With r2SCAN ΔSCF, we obtain for a Zn atom (neighbours O at 1.94, 1.98 and 2.03 Å; H at 1.64 Å; nearest metal Zn at 2.87 Å; 1.64 Å from the defect) at an O vacancy holding one H (charge +1; as H on metal; the missing O was bonded to 1 In and 2 Zn; nearest metals Zn at 1.9 Å, Zn at 2.0 Å, In at 2.3 Å, Zn at 2.8 Å and Zn at 3.1 Å) in amorphous 5:1:6 indium-gallium-zinc oxide (remark: not checked against measurements; a learned potential made the glass; includes a lasting rearrangement of the glass; without the cell's charged background, about 0.2 eV higher per unit of positive charge) a core-level Zn 2p binding-energy shift (relative to its element's mean in the defect-free film) of 0.19 eV. Calculations on an In atom (bonded to 6 O; 3.98 Å from the defect) at an O vacancy holding one H (charge -1; as H on metal; the missing O was bonded to 5 Zn; nearest metals Zn at 1.8 Å, Zn at 1.9 Å, Zn at 2.1 Å, Zn at 2.2 Å and Zn at 2.3 Å) in a-In-Zn-O (cation ratio In:Zn = 1:2) with HSE06 on r2SCAN geometries (remark: such values missed their lab check, which had only other elements; a learned potential made the glass; it may ionize in a larger cell; metals trap two of the electrons, and in HSE06 such forms are almost never as stable as charge +1) yield a quadrupole coupling C_Q of ¹¹⁵In of 188 MHz. Calculations on the Ti_Si-Si_C associate in 4H-SiC (4H polytype, charge +1, spin 1/2, on the quasi-cubic site of C and the quasi-cubic site of Si, about C3v symmetry, nucleus: Si with 4 C at 1.84 to 1.98 Å and 1 Ti at 2.57 Å, 4.62 Å from the atom with the most spin, mean of 3 alike) with PBEsol on HSE06 geometries yield a net spin on the atom (in its Voronoi cell) of 0.015 electrons. Calculations on the La_Hf-F_O associate in HfO2 (Pca21) (most favourable atomic arrangement for each defect charge) with DD-r2SCAN (remark: not checked against measurements) yield a transition level above valence band (0/-2) of 6.01 eV, a pressure coefficient of the transition level's height above the valence band (0/-2) of 9 meV/GPa and a pressure coefficient of the transition level's depth below the conduction band (0/-2) of 3 meV/GPa. Calculations on interstitial H near the interface of Al2O3 on As-terminated GaAs(001) (1.0 Å into the GaAs from interface 2, the lower As-terminated (001) face of GaAs against Al2O3, bonded to 1 As at charge +1, bonded to 1 As at charge -1) with HSE06 (remark: one site in one model) yield a net spin moment (charge state -1) of 0.00 μB, a length of the H atom's shortest bond, to As (charge state -1) of 1.546 Å and an intrinsic atomic orbital (IAO) charge of the H atom (charge state -1) of -0.01 e. Calculations on Ru(10-10) + 6.5 F/nm² (adsorbed on the bare surface) (in-plane supercell area: 0.92 nm2) with r2SCAN+rVV10 (remark: its electronic state is in doubt; r2SCAN+rVV10's magnetism here may be an artefact) yield a number of broken back bonds in the cell of 0. With r2SCAN on r2SCAN+rVV10 geometries, we obtain for the reaction Ge-O + HBr → Ge-Br + H-O of one molecule with one Ge-O bond in amorphous GeO2 (at one 1.74 Å bond picked as typical, with the attacked Ge bonded to 4 O, and the leaving O to 2 Ge at an angle of 127° to the bond) (remark: the same calculation in r2SCAN+rVV10 missed its lab check on reaction energies; a learned potential made the glass; the attacked bond doesn't fully break) a reaction energy (from the free gas and the empty glass, negative if favourable) of 0.60 eV. With PBEsol, we obtain for an isolated Ta adatom on W(110) with a 0.5 ML (2×1) overlayer of O occupying threefold hollow sites (with any surface reaction taken into account) (remark: the same calculation in r2SCAN+rVV10 missed its lab check; it reacts with the surface, and a lower structure may well be missing) a binding energy against the free atom (positive if bound) of 7.65 eV.